{"formula": "Si0.5Ge0.5(100), with OH on each dimer's Si and H on its Ge, on alternate sides of the row, after replacing 2.4 OH per nm² by Cl", "case": "reaction OH(surface) + HCl(g) → Cl(surface) + H2O(g), 1.23 nm² cell", "xc": "r2SCAN+rVV10", "remark": "this method missed its lab check on metals; one random arrangement of the alloy", "mean reaction energy (from zero up to this coverage) [eV]": -0.23, "mean reaction energy (from 1.6 per nm² up to this coverage) [eV]": -0.21}
{"formula": "O-covered Cu(111) at a coverage of 6.1 O atoms/nm², starting from the clean surface", "case": "reaction O(g) → O(surface), 0.66 nm² cell", "xc": "r2SCAN+rVV10", "remark": "this method missed its lab check", "mean reaction energy (from zero up to this coverage) [eV]": -4.61}
{"formula": "initially bare a-InGaZnO4 after replacement of 3.4 O/nm² with F (2 F per O replaced)", "case": "reaction O(surface) + F2(g) → 2 F(surface) + 1/2 O2(g), 1.16 nm² cell", "xc": "r2SCAN+rVV10", "remark": "not checked against measurements; a rebuilt layer, which a real surface needn't reach; one patch of a glass that a learned potential made", "mean reaction energy (from zero up to this coverage) [eV]": -5.20}
{"formula": "Cl-covered Mo(110) at a coverage of 3.6 Cl atoms/nm², starting from the clean surface", "case": "reaction Cl(g) → Cl(surface), 0.84 nm² cell", "xc": "RPBE//r2SCAN+rVV10", "remark": "r2SCAN+rVV10 missed its lab check", "mean reaction energy (from zero up to this coverage) [eV]": -3.85}